Simulation summary

When Zr–O bond cleavage in Zr(OH)F₂-OZr(OH)₃ (a cluster model of ZrO₂) by H₃PO₄ in aqueous solution (3 additional explicit waters, etchant concentration 1 mol/L, via initial coordination of the entering group to the metal) is calculated with ωB97M-V/C-PCM//B3LYP-D4 (remark: this method missed its lab check; the metal has fewer neighbors than in many solids, so may react far more easily than its film; the metal may hold too few waters; ωB97M-V's barriers on metals are below measured ones; forms with a further bridge, which can be much lower, were left out), the Gibbs energy barrier at 25 °C (largest rise from the reactants or any minimum reached first) is 57.0 kJ/mol and the log10 of the Eyring rate per bond in s⁻¹ (25 °C, 1 mol/L of etchant) is 2.8.